* Ga2TaNbO8 (P2): GGA-PBEsol bulk modulus 208 GPa